DFT results

Task: estimate the mBJ result for Ga2S3 (I41md) (+2% uniaxial strain along [001]).
Answer: average electron effective mass 0.38 m_e

When CdS (phase not stated) is measured, the band gap is 2.4 eV (direct, bulk).
Q: What does ωB97X give for CdS (P3$_1$21)?
A: The calculated E$_{gap}$ is 6.02 eV.